DFT results

Formula & Space group & System & Method & Remark & ¹⁷O A-tensor eigenvalue of smallest magnitude [MHz] & Intermediate-magnitude principal value of the ¹⁷O hyperfine tensor [MHz] & ¹⁷O A-tensor eigenvalue of largest magnitude [MHz] & Core correction A1c to the ¹⁷O Fermi-contact hyperfine coupling [MHz] \\
\hline
rutile tin dioxide & - & Os substitutional on Sn (Os_Sn), charge +1, spin 3/2, about D2h symmetry, nucleus: O with 3 Sn at 2.05 to 2.07 Å, 4.24 Å from the atom with the most spin, mean of 8 alike & HSE06 & - & -0.24 & -0.32 & -1.09 & 0.14 \\
beta-Ga2O3 & C2/m & Li on Ga's site next to N on O's site, charge 0, spin 1/2, on the O site with 3 Ga at a mean 1.91 Å and the Ga site with 6 O at a mean 2.00 Å, about C1 symmetry, nucleus: O with 1 N at 1.36 Å and 1 Ga at 1.96 Å, 1.36 Å from the atom with the most spin & HSE06 & - & 12.4 & 15.6 & -109 & 33.1 \\
cubic yttrium oxide & No. 206 & Bi substitutional on Y (Bi_Y), charge -3, spin 1/2, on the Y site with 6 O at a mean 2.28 Å, about C1 symmetry, nucleus: O with 3 Y at 2.20 to 2.26 Å and 1 Bi at 2.36 Å, 2.36 Å from the atom with the most spin & HSE06 & this charge is never the stable one & -7.74 & -9.41 & -31.9 & 5.61 \\
theta-Al2O3 & C2/m & Mg on Al's site next to a vacancy of Al, charge -1, spin 3/2, on the Al site with 4 O at a mean 1.77 Å and the Al site with 6 O at a mean 1.93 Å, about Cs symmetry, nucleus: O with 2 Al at 1.90 Å, with the most spin & HSE06 & the ground state is unsure & 28.7 & 28.8 & -105 & 37.4 \\
monoclinic ZrO2 & P21/c & F on O's site next to Ga on Zr's site, charge -1, spin 1/2, on the O site with 3 Zr at a mean 2.09 Å, about C1 symmetry, nucleus: O with 3 Zr at 2.10 to 2.20 Å and 1 Ga at 2.27 Å, 2.27 Å from the atom with the most spin & HSE06 & this charge is never the stable one & -79.6 & -80.0 & -98.2 & 3.59 \\
monoclinic hafnium oxide & - & Rh substitutional on Hf (Rh_Hf), charge 0, spin 1/2, about C1 symmetry, nucleus: O with 1 Rh at 1.96 Å and 2 Hf at 2.07 to 2.09 Å, 1.96 Å from the atom with the most spin & HSE06 & - & 0.24 & 6.13 & -8.41 & -0.18 \\
quartz (silica) & No. 154 & complex of a S substitutional on O and an Al substitutional on Si (S_O–Al_Si), charge +2, spin 1/2, about C1 symmetry, nucleus: O with 1 S at 1.58 Å and 1 Si at 1.74 Å, 1.58 Å from the atom with the most spin & HSE06 & - & 8.97 & 9.82 & -81.1 & 24.8 \\
HfZrO4 & Pc & Ga on Hf's site next to a vacancy of O, polar orthorhombic phase, Hf and Zr in alternate (001) planes, charge -2, spin 1/2, on the O site with 2 Hf and 1 Zr at a mean 2.11 Å, about C1 symmetry, nucleus: O with 2 Hf at 2.11 to 2.25 Å and 2 Zr at 2.16 to 2.20 Å, 2.2 Å from the atom with the most spin & HSE06 & - & -2.50 & -3.02 & -18.7 & 3.54 \\
MgO & Fm-3m & Li on Mg's site next to Na on Mg's site, charge -1, spin 1/2, about Cs symmetry, nucleus: O with 6 Mg at 2.11 to 2.17 Å, 2.7 Å from the atom with the most spin & HSE06 & HSE06, which gave the structure, may spread the hole too far & 6.92 & 6.96 & -63.9 & 20.0 \\
rutile GeO2 & P42/mnm & Al on Ge's site next to Al on Ge's site, charge -1, spin 1/2, about Cs symmetry, nucleus: O with 2 Ge at 1.85 to 1.88 Å and 1 Al at 1.88 Å, 2.65 Å from the atom with the most spin, mean of 2 alike & HSE06 & - & 1.27 & 1.35 & -11.9 & 3.42 \\
rutile titanium dioxide & - & complex of a F substitutional on O and a F substitutional on O (F_O–F_O), charge +1, spin 1/2, about C1 symmetry, nucleus: O with 3 Ti at 1.86 to 2.04 Å, 2.04 Å from the atom with the most spin & HSE06 & this charge is never the stable one & 0.69 & 7.42 & 8.65 & -0.93 \\
zircon-type hafnium silicate & - & Cu substitutional on Hf (Cu_Hf), charge +1, spin 2, about C1 symmetry, nucleus: O with 1 Si at 1.63 Å, 1 Cu at 1.97 Å and 1 Hf at 2.28 Å, 1.97 Å from the atom with the most spin & HSE06 & a lower, rearranged state exists & -12.0 & -12.8 & -28.0 & 4.33 \\
zincite (zinc oxide) & - & complex of a Li interstitial and an Ag substitutional on Zn (Liᵢ–Ag_Zn), charge +1, spin 1/2, about Cs symmetry, nucleus: O with 3 Zn at 1.96 to 2.03 Å and 1 Ag at 2.04 Å, 2.04 Å from the atom with the most spin & HSE06 & - & 6.88 & 7.21 & -76.4 & 23.6 \\